Simulation summary

rev-vdW-DF2 predicts that the reaction Ru(PhEt)(chd)* → Ru(chd)* + PhEt* on Ru(0001) precovered with 0.6 PhEt per nm² (1.59 nm² cell, PhEt: ethylbenzene, chd: 1,3-cyclohexadiene) (remark: DFT didn't follow the whole path) has a Ru-C distance in the transition state (breaking bond) of 2.15 Å, a magnitude of the transition state's imaginary frequency (rigid slab) of 38 cm-1, a net Bader charge on the adsorbate in the transition state of -0.45 e and a zero-point correction to the forward barrier of -0.12 eV.